Computed values

revPBE+D3(BJ) run on ordered KBr0.5I0.5 (#123), point defect Te(I), 1 out of 8 finished: net spin moment of the cell = 1 μB, largest spin moment on one atom = 0.783 μB
DFT-PBE run on ordered Mg0.25Cd0.25Zn0.5O (#38), point defect Fe(Zn), 25% Fe-doped (remark: doubtful: the moment doesn't fit the electron count, so bands are partly filled on this k-mesh) finished: net spin moment of the cell = 4.272 μB, largest spin moment on one atom = 3.629 μB
DFT-PBEsol run on ordered ZnS0.75Se0.25 (#156), neutral point defect V(Zn) (site 4 of 4), 32 atoms per supercell (remark: doubtful) finished: net spin moment of the cell = 0.184 μB, largest spin moment on one atom = 0.030 μB
DFT-r2SCAN run on calcite-type aluminium orthoborate, point defect Zn(Al), 1 out of 8 finished: net spin moment of the cell = 1 μB, largest spin moment on one atom = 0.090 μB
DFT-r2SCAN run on alpha-gallium sesquioxide, point defect N(O), 16.7% N-doped finished: net spin moment of the cell = 1 μB, largest spin moment on one atom = 0.621 μB
DFT-r2SCAN run on ordered Ge1.5Si1.5N4 (#6), neutral point defect V(Ge) (site 2 of 3), 28 atoms per supercell finished: net spin moment of the cell = 4 μB
WC run on TaNb2P3 (#8), neutral point defect V(Nb) (site 4 of 4), 36 atoms per supercell (remark: doubtful) finished: net spin moment of the cell = 0.350 μB, largest spin moment on one atom = 0.043 μB
DFT (LDA) run on ordered MoS1.5Te0.5 (#156), neutral point defect Mo(i), 24 atoms per supercell (remark: doubtful: the moment doesn't fit the electron count, so bands are partly filled on this k-mesh) finished: net spin moment of the cell = 0.709 μB, largest spin moment on one atom = 0.274 μB